First-principles data

| Formula | Symmetry | observed | Theory | Formation energy [eV per atom] |
|---|---|---|---|---|
| ordered ScGa0.5Al0.5 | Fm-3m | - | r2SCAN+rVV10 | -0.54 |
| potassium calcium triiodide (KCaI3) | R3c | - | r²SCAN | -1.78 |
| Cd4SbPI2 | Pc | - | r2SCAN+rVV10 | -0.31 |
| LiN | Pnma | - | r²SCAN | -0.36 |
| CoAlO3 | R3c | - | r2SCAN+U | -2.29 |
| copper monoxide (CuO) | C2/c | CuO (monoclinic, C2/c): formation enthalpy -157.3 kJ/mol | r2SCAN+U | -0.77 |
| Y3AlH | Pm-3m | - | r²SCAN | -0.32 |
| Sc7Zn2B10 | Cmmm | - | r²SCAN | -0.77 |
| Pb2SiS4 | Fddd | - | r2SCAN+rVV10 | -0.71 |
| tetradymite-type Sb2Te2Se | R-3m | - | r2SCAN+rVV10 | -0.20 |
| Li2Ba3Zr(PO4)4 | P-1 | - | r²SCAN | -2.99 |
| SiS2F12 | P-3 | - | r2SCAN+rVV10 | -2.33 |
| selenious anhydride (SeO2) | P212121 | SeO2 (P42/mbc): formation enthalpy -225.4 kJ/mol, or -0.7787 eV/atom (298 K) | r2SCAN+rVV10 | -0.73 |
| beryllium diphosphide (BeP2) | I-42d | - | HSE | -0.08 |
| Sr4BiO7 | P21 | - | r²SCAN | -2.34 |
| BiAlTeO6 | P-6c2 | - | r²SCAN | -1.82 |
| PtSnSe4 | P-3m1 | - | HSE06+D3 | -0.44 |
| CaYOsIr3 | R3m | - | r²SCAN | -0.57 |
| Hf2AsN2 | R-3m | - | vdW-DF3-opt2 | -1.14 |
| TlCoAsO4 | P21 | - | r2SCAN+U | -1.38 |
| CuCoO2 | P42/mmc | - | r2SCAN+U | -1.00 |
| GaAlGe4As2 | R3m | - | r2SCAN+rVV10 | -0.23 |
| Zn4TiMo6N12 | P312 | - | r2SCANh | -0.58 |
| Sr2MgNiMn4O12 | C2/m | - | r²SCAN | -2.37 |